Computed values

HSE06 predicts that interstitial Ga in zinc-blende GaP in F-43m (in its lowest form at each charge) (remark: not checked against measurements) has a relaxation volume (charge state +2, electron reservoir at the VBM) of 22.5 Å³, a relaxation volume in charge state +2 with the Fermi level at the conduction band minimum of 16.0 Å³, a strain derivative of the defect formation energy, dE_f/dε, for biaxial tension in the (001) plane, q = +2, E_F at the VBM of -141 meV/% and a formation energy strain slope, uniaxial tension ∥ [110], q = +2, E_F − E_VBM = 0 of -69 meV/%.
rev-vdW-DF2 gives Cp adsorbed on Mo(110) a q_Bader(ads) of -0.94 e, a ΔΦ upon adsorption (1 adsorbate per 1.12 nm²) of -0.65 eV and a harmonic ν_max of the adsorbate of 3119 cm^-1.
HSE06 on r2SCAN geometries predicts that an O atom (bonded to 3 Ga; 2.94 Å from the defect) at interstitial H (charge -1; as a hydroxyl; nearest metals Ga at 2.4 Å, Ga at 2.4 Å, Zn at 2.9 Å, Ga at 2.9 Å and Ga at 3.3 Å) in Ga-Zn-O in the amorphous phase (Ga:Zn at. ratio 5:1) (remark: such values missed their lab check; a learned potential made the glass; metals trap two of the electrons, and in HSE06 such forms are almost never as stable as charge +1) has a ¹⁷O NMR quadrupolar coupling parameter C_Q of 6.59 MHz.
LDA gives vacancy-compensated Yb-doped Pca2₁ ZrO₂, Yb on 6.25% of cation sites and vacancies on 1.56% of O sites (stress-free, single Zr₃₀Yb₂O₆₃ special quasirandom structure, collective polarization reversal through the nonpolar tetragonal intermediate) (remark: not checked against measurements) an activation barrier for ferroelectric switching of 25.5 meV per formula unit, an end-point energy difference of the switching path (final minus initial) at fixed dopant arrangement of 9.0 meV per formula unit and a switched charge density along c divided by two (P_s) of 50.9 μC/cm².